Compound; Symmetry; Functional; Remark; top zone-centre optical mode [cm-1]
NaTl-type LiCd; Fd-3m; PBE; without LO-TO splitting; 315